First-principles data

formula, symmetry, functional, spin-spiral stabilization energy relative to the most stable collinear configuration [meV per magnetic atom]
MnAs2O6, P-31m, r²SCAN, 0.2